Formula	Case	Method	Remark	Result
gaseous AlF2Cl	name: chlorodifluoroaluminium	binary-encounter-Bethe (BEB) theory on G0W0 levels//ωB97X-D3(BJ)	this method missed its lab check	total electron ionization (EI) cross-section maximum 7.54 Å²
gaseous HfCl3(OH)	name: trichloro(hydroxo)hafnium	binary-encounter-Bethe (BEB) theory on G0W0 levels//ωB97X-D3(BJ)	not checked against measurements	total electron ionization (EI) cross-section maximum 15.9 Å²; position of the maximum in the electron ionisation cross-section 72 eV
gaseous GeCl3I	name: trichloroiodogermane	binary-encounter-Bethe (BEB) theory on Hartree-Fock orbitals with an ωB97M-V threshold	this method missed its lab check	total electron ionization (EI) cross-section maximum 16.5 Å²
gaseous V(OH)3	name: trihydroxovanadium	binary-encounter-Bethe (BEB) theory on G0W0 levels//ωB97X-D3(BJ)	not checked against measurements	total electron ionization (EI) cross-section maximum 10.3 Å²; position of the maximum in the electron ionisation cross-section 92 eV
gaseous GeMe3(Me-amd)	name: (N,N'-dimethylacetamidinato)trimethylgermane	binary-encounter-Bethe (BEB) theory on G0W0 levels//ωB97X-D3(BJ)	this method missed its lab check	total electron ionization (EI) cross-section maximum 29.9 Å²
gaseous P(NH2)	name: amidophosphorus	binary-encounter-Bethe (BEB) theory on Hartree-Fock orbitals with an ωB97M-V threshold	this method missed its lab check; a ground state's spin is unsure	total electron ionization (EI) cross-section maximum 6.35 Å²
gaseous PbOF2	name: difluorooxolead	binary-encounter-Bethe (BEB) theory on Hartree-Fock orbitals with an ωB97M-V threshold	this method missed its lab check; too low, as an outer core shell is left out	total electron ionization (EI) cross-section maximum 6.83 Å²
gaseous GaMe2Et	name: ethyldimethylgallium	binary-encounter-Bethe (BEB) theory on Hartree-Fock orbitals with an ωB97M-V threshold	this method missed its lab check	total electron ionization (EI) cross-section maximum 14.8 Å²
gaseous InMeI	name: iodo(methyl)indium	binary-encounter-Bethe (BEB) theory on G0W0 levels//ωB97X-D3(BJ)	this method missed its lab check	total electron ionization (EI) cross-section maximum 13.8 Å²
gaseous In(EtCp)Me2	name: (ethylcyclopentadienyl)dimethylindium	binary-encounter-Bethe (BEB) theory on Hartree-Fock orbitals with an ωB97M-V threshold	this method missed its lab check	total electron ionization (EI) cross-section maximum 26.4 Å²
gaseous SiH2(py)	name: dihydrido(pyridine)silicon	binary-encounter-Bethe (BEB) theory on G0W0 levels//ωB97X-D3(BJ)	this method missed its lab check	total electron ionization (EI) cross-section maximum 18.3 Å²